DFT results

Calculations on the gas-phase oxidative addition MoCp(CO)(NO) + CH3OH → MoH(CH3O)Cp(CO)(NO) with ωB97X-D3(BJ) (ωB97X-V for some structures) yield an entropy of activation at 298 K with respect to the free reactants (singlet channel, 1 bar standard state) of -175.5 J/(mol K) and a ZPE contribution to ΔH‡ relative to the separated reactants on the singlet surface of -6.4 kJ mol⁻¹.
With r2SCAN ΔSCF on r2SCAN+rVV10 geometries, we obtain for an O atom (bonded to 3 W of the surface) of reacted N2O (split into N2 (on W) and O (on W)) on bare W(110) (coverage 0.88 per nm²) (remark: its lab check passed, but had no case like this; other products may be lower) an O 1s binding energy (referenced to the Fermi level, calibrated to one measured line) of 530.53 eV.
With PBEsol, we obtain for CaTiO₃ perovskite ((111) film clamped to the lattice of SrRuO3, space group Pc, pseudocubic axes a ≤ b ≤ c) (remark: not checked against measurements; the cell is polar, so this may be a frozen ferroelectric's response) an ionic polarisation using formal charges of 17.3 μC/cm2.
Calculations on the aqueous conversion of [VO2(H2PO4)(H2O)3] (octahedral, singlet, ligand bound by 1 phosphoryl O, protonated at phosphoryl O ×2) to [VO(H2PO4)(OH)2] (tetrahedral, singlet, ligand bound by 1 phosphoryl O, protonated at phosphoryl O ×2) (balanced by liquid water; ligand, in any protonation state: phosphate) with ωB97M-V/SMD//B3LYP-D4 with 12 explicit outer waters and a learned potential's vibrations (remark: not checked against measurements; unsure by about 10 kJ/mol) yield a Gibbs energy change under standard-state conditions at 25 °C of 8.0 kJ mol⁻¹.